| crystal | space group | system | theory | remark | result | measured |
|---|---|---|---|---|---|---|
| orthorhombic SnZnTi2 | Pmmm, #47 | at 1.5 GPa | GGA-PBE | - | density of states within about 0.2 eV of the Fermi level 0.749 states/eV per atom; mean Fermi velocity 3.275 10⁵ m/s | - |
| cubic RuSi | Fm-3m, #225 | - | GGA-PBEsol | doubtful: it includes the strain energy of another functional's geometry | formation energy 0.01 eV/atom | RuSi (phase not stated): formation enthalpy -67 kJ/mol (298 K) |
| orthorhombic HfSiO4 | Cmmm, #65 | at 6 GPa | SCAN | - | electron effective mass 0.56 m_e | - |
| tetragonal ordered Hf0.5Ti0.5O2 | P-4m2, #115 | - | PET-MAD-S 1.6 (machine-learned potential) | - | volume 10.5 Å³/atom | - |